interstitial Ag in amorphous Pd80Si20 (relaxed from the largest voids, mean over sites) was studied in r²SCAN (remark: a learned potential made the glass), where its q_Bader(Ag) at the energy minimum equals 0.10 e, its volume enclosed by the zero-flux surfaces around Ag at its equilibrium site equals 15.5 Å³, its on-site magnetic moment of silver in its relaxed configuration equals 0 μ_B and its nearest-neighbor distance of Ag in the relaxed structure equals 2.60 Å.
Within r²SCAN, an extra Ag atom in amorphous Si4O5N2 (charge +1, mean over cells) (remark: a learned potential made the glass) is found to have a Q_Bader(Ag) at the initial minimum of the migration path of 0.67 e, an initial-state total magnetic moment for migration of 0.0 μ_B, a minimum Ag–neighbour separation at the beginning of the migration path of 2.25 Å and a lattice strain energy of the amorphous network before the migration jump of 0.33 eV.
Ag diffusion via vacancies in iridium oxide IrO2 (space group P42/mnm) (on Ir's site, paired with a vacancy of Ir) was studied in r²SCAN (remark: a structure wasn't relaxed in its final electronic state), where its q_Bader(Ag) at the transition state equals 0.99 e, its μ(Ag) at the transition state equals 0.06 μ_B, its saddle-point relaxation volume equals 6.6 Å³, its minimum Ag-O distance at the transition state equals 2.06 Å and its minimum Ag-Ir distance at the transition state equals 2.63 Å.
Within r²SCAN on r²SCAN+rVV10 geometries, a surface Ag atom (bonded to 9 Ag, and to O of the adsorbate; level with the adsorbate-free surface's top heavy atom) beside the adsorbed product of the step MoO2Cl2 → MoO2Cl* + Cl* on pristine silver (111) substrate (coverage 0.87 per nm²) (remark: the product may have lower forms) is found to have a net Bader charge of the silver atom in the ground state of 0.08 e and a Bader charge on Ag in the core-hole state, including the charge of the hole of 0.51 e.